DFT results

With PBEsol, we obtain for Au_6 on F-terminated TiN(111), F filling every site of the next N layer (minimum-energy configuration found, non-reacted with the surface) (remark: the same calculation in r2SCAN+rVV10 missed its lab check; the intact adatom is only metastable; a larger cell may hold a lower, longer shape; an idealized termination) an island binding energy per atom with respect to well-separated adatoms (> 0 if bound) of 1.91 eV and an adatom detachment energy (one atom, final state an isolated adatom) of 3.09 eV.

With HSE06+D3(BJ)//r2SCAN+rVV10, we obtain for a 4-atom Bi cluster on the β-Si3N4(10-10) surface with NH2 and NH groups at 4.5 and 4.5 per nm², respectively (minimum-energy configuration found, non-reacted with the surface) (remark: the same calculation in r2SCAN+rVV10 missed its lab check) an island binding energy per atom with respect to well-separated adatoms (> 0 if bound) of 1.87 eV, an Eb/n relative to isolated gas-phase atoms (positive = bound) of 2.37 eV and an energy to split into supported clusters of 2 and 2 atoms of 2.51 eV.